Computed values

aluminium nitride, pair made of a hafnium-for-aluminum substitution and a hafnium-for-aluminum substitution (Hf_Al–Hf_Al), charge -1, spin 1/2, about Cs symmetry, nucleus: Al with 4 N at 1.80 to 1.90 Å, 3.2 Å from the atom with the most spin, mean of 2 alike
functional: r2SCAN on HSE06 geometries
quadrupole coupling eQVzz/h of ²⁷Al: 3.98 MHz
net spin on the atom (in its Voronoi cell): 0.004 electrons